Within AM05, Sc4Ru3Pd in Cmmm (remark: doubtful: it includes the strain energy of another functional's geometry) is found to have a formation energy of -0.60 eV/atom.
Ga5C3N in P63mc was studied in GGA-PBEsol, where its formation energy equals 0.28 eV/atom.
CuScSeTe in R3m, No. 160 was studied in PET-OMat-S (machine-learned potential), where its formation energy equals -0.78 eV/atom.
Within r2SCAN meta-GGA, Rb2TeCl4I2 in I4/m, No. 87 is found to have a formation energy of -1.32 eV/atom.
Li2RaSiSe4 in I-42m, No. 121 was studied in PET-MAD-S 1.6 (machine-learned potential), where its formation energy equals -1.35 eV/atom.
Within MACE-MPA-0 (machine-learned potential), NiPtSe2 in Pnnm, No. 58 (remark: doubtful: it relaxed to a cell whose proportions differ from the given one's by over 8%) is found to have a formation energy of -0.16 eV/atom.
VFeCoRh in Pmmm, No. 47 was studied in r2SCAN meta-GGA (remark: doubtful), where its formation energy equals -0.21 eV/atom.
Cd3Ag2Zn2P4 in P-3m1 was studied in vdW-DF-cx (remark: doubtful: it includes the strain energy of another functional's geometry), where its formation energy equals 0.09 eV/atom.
Within MACE-MPA-0 (machine-learned potential), BaPtZn3 in Pm-3m, No. 221 is found to have a formation energy of -0.45 eV/atom.
CaLa5S8 in I-4, No. 82 was studied in DFT-LDA (remark: doubtful: it includes the strain energy of another functional's geometry), where its formation energy equals -2.33 eV/atom.
Within RPA@r2SCAN, NaScSSe in R3m (remark: doubtful: it includes the strain energy of another functional's geometry) is found to have a formation energy of -1.96 eV/atom.
Within PET-OMAD-S (machine-learned potential), Sc5CN4 in I4/m, No. 87 is found to have a formation energy of -1.70 eV/atom.
Within GGA-PBEsol, Li2YScTe4 in P2/m, No. 10 is found to have a formation energy of -1.24 eV/atom.
Ca3In2O6 in I4/mmm, No. 139 was studied in GGA-PBEsol, where its formation energy equals -2.19 eV/atom.
CeZnMg in P6_3/mmc, No. 194 was studied in r2SCAN meta-GGA (remark: doubtful: it includes the strain energy of another functional's geometry), where its formation energy equals -0.18 eV/atom.
Nb4CrCuB4 in P4/m, No. 83 was studied in r2SCAN meta-GGA (remark: doubtful: it includes the strain energy of another functional's geometry), where its formation energy equals -0.61 eV/atom.
Li3YAs2 in P-3m1, No. 164 was studied in SevenNet-l3i5 (machine-learned potential), where its formation energy equals -1.00 eV/atom.
ordered Sc1.5Ga0.5N in P6_3/mmc, No. 194 was studied in PET-OMat-S (machine-learned potential), where its formation energy equals -1.50 eV/atom.
Cr2Mo5 in C2/m, No. 12 was studied in r2SCAN meta-GGA, where its formation energy equals 0.14 eV/atom.
Ti3GaVSe8 in R3m, No. 160 was studied in r2SCAN meta-GGA (remark: doubtful: it includes the strain energy of another functional's geometry), where its formation energy equals -1.17 eV/atom.
Within PBEsol+D3(BJ), RbAuF6 in R-3, No. 148 is found to have a formation energy of -1.52 eV/atom.
Within GGA-PBEsol, VB4 in Immm, No. 71 is found to have a formation energy of -0.34 eV/atom.
Co2Pd3Ni2 in R3m, No. 160 was studied in SevenNet-l3i5 (machine-learned potential), where its formation energy equals 0.09 eV/atom.
CaLaAuSSe2 in Cmcm was studied in PET-MAD-S 1.6 (machine-learned potential), where its formation energy equals -1.72 eV/atom.